Calculated properties

At the r2SCAN level, Mo6SnSe8 in #148 shows a mean Bader charge (Sn) of 1.06 e, a mean Bader charge (Mo) of 0.84 e and a mean Bader charge (Se) of -0.76 e. At the r2SCAN level, ZnBa2Si2O7 in #15 shows a mean Bader charge (Ba) of 1.65 e, a mean Bader charge (Zn) of 1.34 e, a mean Bader charge (Si) of 3.30 e and a mean Bader charge (O) of -1.61 e. According to r2SCAN+rVV10, C15H19BBr2Fe in P-1 has a mean Bader charge (Fe) of 0.83 e, a mean Bader charge (B) of 1.87 e, a mean Bader charge (C) of -0.14 e, a mean Bader charge (H) of 0.03 e and a mean Bader charge (Br) of -0.62 e. According to r2SCAN+U, UInRbBr6 in #163 has a mean Bader charge (Rb) of 0.88 e, a mean Bader charge (In) of 0.77 e, a mean Bader charge (U) of 2.26 e and a mean Bader charge (Br) of -0.65 e. According to r2SCAN, Au3Mg2Sc2 in #166 has a mean Bader charge (Sc) of 1.62 e, a mean Bader charge (Mg) of 1.56 e and a mean Bader charge (Au) of -2.12 e. According to r2SCAN, TlBrO4 in #62 has a mean Bader charge (Tl) of 0.90 e, a mean Bader charge (Br) of 2.78 e and a mean Bader charge (O) of -0.92 e. According to r2SCAN, VTiCuS4 in #51 has a mean Bader charge (Cu) of 0.62 e, a mean Bader charge (Ti) of 1.84 e, a mean Bader charge (V) of 1.53 e and a mean Bader charge (S) of -1.00 e. At the r2SCAN level, Hf2TiRh3 in Immm shows a mean Bader charge (Hf) of 1.63 e, a mean Bader charge (Ti) of 1.49 e and a mean Bader charge (Rh) of -1.59 e. According to r2SCAN, Ga4PdRu3 in #47 has a mean Bader charge (Ru) of -0.59 e, a mean Bader charge (Pd) of -0.56 e and a mean Bader charge (Ga) of 0.58 e. According to r2SCAN, In4La3Sr in #123 has a mean Bader charge (Sr) of 1.26 e, a mean Bader charge (La) of 1.21 e and a mean Bader charge (In) of -1.22 e. According to r2SCAN, PuPaAc2N6 in #14 has a mean Bader charge (Ac) of 2.11 e, a mean Bader charge (Pa) of 2.52 e, a mean Bader charge (Pu) of 2.24 e and a mean Bader charge (N) of -1.50 e. According to r2SCAN+rVV10, AuP10 in #2 has a mean Bader charge (Au) of -0.16 e and a mean Bader charge (P) of 0.02 e. According to r2SCAN+rVV10, ZrCe2Na3Se6 in #12 has a mean Bader charge (Na) of 0.86 e, a mean Bader charge (Ce) of 1.76 e, a mean Bader charge (Zr) of 1.86 e and a mean Bader charge (Se) of -1.33 e. At the r2SCAN level, ZnRh5V4 in #123 shows a mean Bader charge (V) of 1.12 e, a mean Bader charge (Rh) of -0.97 e and a mean Bader charge (Zn) of 0.36 e. According to r2SCAN, Mg3Li2H8 in #64 has a mean Bader charge (Li) of 0.89 e, a mean Bader charge (Mg) of 1.67 e and a mean Bader charge (H) of -0.85 e. According to r2SCAN, La8IrIn2 in C2/m has a mean Bader charge (La) of 0.75 e, a mean Bader charge (Ir) of -2.43 e and a mean Bader charge (In) of -1.78 e. According to r2SCAN, Pa9LiO20 in #2 has a mean Bader charge (Li) of 0.94 e, a mean Bader charge (Pa) of 2.80 e and a mean Bader charge (O) of -1.31 e. At the r2SCAN level, PbKB5O9 in #14 shows a mean Bader charge (K) of 0.88 e, a mean Bader charge (Pb) of 1.50 e, a mean Bader charge (B) of 2.43 e and a mean Bader charge (O) of -1.61 e. At the r2SCAN level, RhHfP in #62 shows a mean Bader charge (Hf) of 1.73 e, a mean Bader charge (Rh) of -0.64 e and a mean Bader charge (P) of -1.09 e. According to r2SCAN, Cr4AlCuSe8 in #216 has a mean Bader charge (Cu) of 0.47 e, a mean Bader charge (Al) of 2.21 e, a mean Bader charge (Cr) of 1.27 e and a mean Bader charge (Se) of -0.97 e. According to r2SCAN, NbHfMg2N4 in #10 has a mean Bader charge (Mg) of 1.73 e, a mean Bader charge (Hf) of 2.30 e, a mean Bader charge (Nb) of 2.17 e and a mean Bader charge (N) of -1.98 e. According to r2SCAN, ZnIr2Mg2 in #127 has a mean Bader charge (Mg) of 1.60 e, a mean Bader charge (Ir) of -1.68 e and a mean Bader charge (Zn) of 0.17 e. According to r2SCAN, ReBa2LiN4 in #11 has a mean Bader charge (Li) of 0.88 e, a mean Bader charge (Ba) of 1.47 e, a mean Bader charge (Re) of 2.17 e and a mean Bader charge (N) of -1.50 e. According to r2SCAN+rVV10, C6H5Cu2N5 in #14 has a mean Bader charge (Cu) of 0.75 e, a mean Bader charge (C) of 0.68 e, a mean Bader charge (N) of -1.36 e and a mean Bader charge (H) of 0.25 e.